Computed values

At the PBEsol on r²SCAN+rVV10 geometries level, a (001) superlattice of perovskite BaTiO3 and BaZrO3 (1 and 1 cation planes in turn, stress-free, space group Amm2, pseudocubic axes a ≤ b) (remark: not checked against measurements) shows a mean Born effective charge Z*aa of Zr of 6.22 e, a site-averaged b-axis Born effective charge of zirconium of 6.22 e, a mean Born effective charge Z*cc of Zr of 6.55 e, a mean Born effective charge Z*aa of O of -2.82 e, a site-averaged b-axis Born effective charge of oxygen of -2.82 e and a mean Born effective charge Z*cc of O of -3.01 e.